Computed values

GGA-PBE run on Pt2Rh (P-3m1), (0001) surface, 13.6 Å film finished: nearest-neighbor distance averaged over all atoms = 2.740 angstrom, vertical distance between the film's topmost and bottommost nuclei = 11.24 angstrom, minimum interatomic distance = 2.730 angstrom
GGA-PBE run on L12 Ni3Fe (Pm-3m, #221), (111) slab, t_film = 4.1 Å finished: nearest-neighbor distance averaged over all atoms = 2.420 angstrom, vertical distance between the film's topmost and bottommost nuclei = 1.985 angstrom, minimum interatomic distance = 2.420 angstrom